Calculated properties

- ordered Si1.5Ge1.5N4 (space group Cc), sheared by +5.4% between the [001] and [010] axes: HSE06+D3(BJ) calculated bandgap 5.0 eV
- K2PbSnF6 (space group P4/mmm): HSE06@PBE calculated bandgap 2.8 eV